{"formula": "MnAlCm3S7", "sg": "P63", "xc": "r2SCAN", "nearest neighbours (Al–S) [Å]": 2.23, "nearest neighbours (Mn–S) [Å]": 2.52, "nearest neighbours (Cm–S) [Å]": 2.80}
{"formula": "Eu3Pd2P4", "sg": "C2/m", "xc": "r2SCAN", "nearest neighbours (P–P) [Å]": 2.28, "nearest neighbours (Pd–P) [Å]": 2.35, "nearest neighbours (Eu–P) [Å]": 3.04}
{"formula": "C26H24CdF2N8O10", "sg": "P-1", "xc": "r2SCAN+rVV10", "nearest neighbours (Cd–O) [Å]": 2.27}
{"formula": "HfNbNiSi2", "sg": "C2/m", "xc": "r2SCAN", "nearest neighbours (Ni–Si) [Å]": 2.24, "nearest neighbours (Nb–Si) [Å]": 2.62, "nearest neighbours (Hf–Si) [Å]": 2.72}
{"formula": "RhPd2Cu9", "sg": "P4/mmm", "xc": "r2SCAN", "nearest neighbours (Cu–Cu) [Å]": 2.58, "nearest neighbours (Rh–Cu) [Å]": 2.58, "nearest neighbours (Pd–Cu) [Å]": 2.59}
{"formula": "La3NiPd3", "sg": "Imm2", "xc": "r2SCAN", "nearest neighbours (Ni–Pd) [Å]": 2.47, "nearest neighbours (La–Ni) [Å]": 2.82, "nearest neighbours (Pd–Pd) [Å]": 2.82, "nearest neighbours (La–Pd) [Å]": 3.02}
{"formula": "CaCu5-type ThNi5", "xc": "r2SCAN", "nearest neighbours (Ni–Ni) [Å]": 2.43, "nearest neighbours (Th–Ni) [Å]": 2.83}
{"formula": "LaCeCu2Bi2Sb2", "sg": "P4mm", "xc": "r2SCAN+rVV10", "nearest neighbours (Cu–Sb) [Å]": 2.66, "nearest neighbours (Bi–Bi) [Å]": 3.17, "nearest neighbours (Ce–Cu) [Å]": 3.23, "nearest neighbours (La–Cu) [Å]": 3.30}
{"formula": "VMoSi", "sg": "P-62m", "xc": "r2SCAN", "nearest neighbours (V–Si) [Å]": 2.35, "nearest neighbours (Mo–Si) [Å]": 2.59}
{"formula": "Sr3CeFe2O9", "sg": "P-3m1", "xc": "r2SCAN+U", "nearest neighbours (Fe–O) [Å]": 1.90, "nearest neighbours (Ce–O) [Å]": 2.18, "nearest neighbours (Sr–O) [Å]": 2.65}
{"formula": "La2Pt3AuAl4", "sg": "P-4m2", "xc": "r2SCAN", "nearest neighbours (Pt–Al) [Å]": 2.50, "nearest neighbours (Au–Al) [Å]": 2.56, "nearest neighbours (La–Pt) [Å]": 3.34}
{"formula": "Tl2Ca(CO3)2", "sg": "R-3m", "xc": "r2SCAN+rVV10", "nearest neighbours (C–O) [Å]": 1.29, "nearest neighbours (Ca–O) [Å]": 2.30, "nearest neighbours (Tl–O) [Å]": 2.89}
{"formula": "MgRu2Si2", "sg": "P4/mbm", "xc": "r2SCAN", "nearest neighbours (Ru–Si) [Å]": 2.48, "nearest neighbours (Mg–Si) [Å]": 2.70}
{"formula": "NpTeCl9", "sg": "P-1", "xc": "r2SCAN+rVV10", "nearest neighbours (Te–Cl) [Å]": 2.31, "nearest neighbours (Np–Cl) [Å]": 2.45}
{"formula": "NbCrFe", "sg": "Imma", "xc": "r2SCAN", "nearest neighbours (Cr–Cr) [Å]": 2.40, "nearest neighbours (Fe–Fe) [Å]": 2.43, "nearest neighbours (Nb–Fe) [Å]": 2.83}
{"formula": "LaAg3Al2", "sg": "Cmcm", "xc": "r2SCAN", "nearest neighbours (Ag–Al) [Å]": 2.58, "nearest neighbours (La–Ag) [Å]": 3.25}